At the r²SCAN+rVV10 level, BiSiTe3 (R-3) shows a per cent change in a-axis length for a unit-cell volume change of 1 per cent of 0.15 and a percent c-axis strain at 1% volumetric strain of 0.70.
At the r²SCAN level, HP-SnPdLa shows a per cent change in a-axis length for a unit-cell volume change of 1 per cent of 0.38 and a percent c-axis strain at 1% volumetric strain of 0.25.
At the r²SCAN level, Zn₂MgO₃ (#44) shows a per cent change in a-axis length for a unit-cell volume change of 1 per cent of 0.32, a per cent change in b-axis length for a unit-cell volume change of 1 per cent of 0.33 and a percent c-axis strain at 1% volumetric strain of 0.36.
According to r²SCAN, InPt₂Y (#194) has a per cent change in a-axis length for a unit-cell volume change of 1 per cent of 0.28 and a percent c-axis strain at 1% volumetric strain of 0.45.